Calculated properties

| compound | system | method | remark | result |
|---|---|---|---|---|
| perovskite-phase SrTiO3 with Sn occupying 4 of the Ti sites in 8 formula units | one quasi-random cell, stress-free, space group P1, pseudocubic axes a ≤ b ≤ c | LDA | the same calculation in r2SCAN+rVV10 missed its lab check; the cell is polar, so this may be a frozen ferroelectric's response; omits the quantum motion that keeps real SrTiO3 non-polar | soft phonon frequency for polarization along a 65 1/cm; wavenumber of the soft transverse optical phonon polarised along b 214 1/cm; soft-mode frequency along the c axis 218 1/cm; fraction of the a-axis ionic permittivity due to the soft mode 0.15; b-axis soft-mode contribution normalized to the b-axis ionic dielectric constant 0.18; fraction of the c-axis ionic permittivity due to the soft mode 0.24 |
| low-density non-crystalline InGaZnO4 (mass density 5.53 g/cm³) | Ga atom (bonded to 4 O; 3.57 Å from the defect) at an O vacancy (charge +2; the missing O was bonded to 2 In and 1 Zn; nearest metals Zn at 2.8 Å, In at 2.9 Å, Zn at 3.2 Å, In at 3.3 Å and Ga at 3.6 Å) | HSE06 on r²SCAN geometries | such values missed their lab check; a learned potential made the glass | ⁷¹Ga quadrupole coupling C_Q (eQV_zz/h) -9.4 MHz |
| gaseous Ge(SiH3)3⁺ | singlet, cation of: tris(silyl)germanium | ωB97X-D3(BJ) | - | net Hirshfeld charge on the Ge atom 0.35 e; Hirshfeld charge on each silyl ligand 0.22 e |
| amorphous SiO2 surface with 4.1 OH groups per nm² | band of the torsion of OH bonded to Si (one mode per cell) at the reacting site before the step O-H* + SiMe2(NMe2)2 → O-SiMe(NMe2)2* + CH4, 1.5 nm² cell | GGA-PBEsol | not checked against measurements; one small patch, and a learned potential made the glass; less sure, as it couples to atoms that were held; rough, from few k-points | sum of the two in-plane components of the infrared intensity per cell 6.9 km/mol |